[DFT (PBEsol)] cubic lithium barium calcium hydride (Li₂BaCaH₆) (Fm-3m) (remark: doubtful): static εr = 90.2